Q: What does r2SCAN give for AgGa2AsSe2 (I-4m2)?
A: The density is 5.49 g/cm³, the energy above competing phases is 23 meV/atom and the cohesive energy is 3.23 eV/atom.

Task: estimate the strained cells' levels (r2SCAN, without spin-orbit coupling) result for Mg3ZnO4 (Pm-3m).
Answer: electrons' deformation potential 7.3 eV

Task: estimate the optB86b-vdW result for KSbO3 (R-3).
Answer: magnetic moment 0.00 μB/atom

Task: estimate the r2SCAN+DMFT at 600 K with a fixed double counting result for CaYCo4 (F-43m).
Answer: resistivity's change with a tenth of the assumed scattering rate 58 %

Q: What does r2SCAN give for sulvanite-type Cu3NbSe4?
A: The volume is 22.7 Å³/atom.

Task: estimate the r2SCAN result for the (10-1) Pd13Te2 surface (C2/m).
Answer: surface energy 1.29 J/m2

Task: estimate the Boltzmann equation in PET-OMat, on a structure that the potential relaxed and DFT didn't result for CaV3O7 (Pnma) (temperature: 300, grain: 20).
Answer: mean lattice thermal conductivity at 300 K by the Boltzmann equation in a learned potential 3.49 W/(m K), mean lattice thermal conductivity with one isotope of each element at 300 K by the Boltzmann equation in a learned potential 3.50 W/(m K), mean width of the phonons, as a share of their frequency, at 300 K by the Boltzmann equation in a learned potential 1.86 %, share of the lattice thermal conductivity that is tunnelling between modes at 300 K by the Boltzmann equation in a learned potential 12.30 %, share of the heat-carrying phonons' scattering that is by four-phonon collisions at 300 K by the Boltzmann equation in a learned potential 19.0 % and free path beyond which half of the heat is carried at 300 K by the Boltzmann equation in a learned potential 19.1 nm

Q: What does the Bethe-Salpeter equation for an X-ray absorption spectrum (on r2SCAN's bands) give for K2SnO3 (Pnma) (remark: at one of O's 2 sites)?
A: The cross-section at the first peak of the O K edge by the Bethe-Salpeter equation is 1.84 Mb.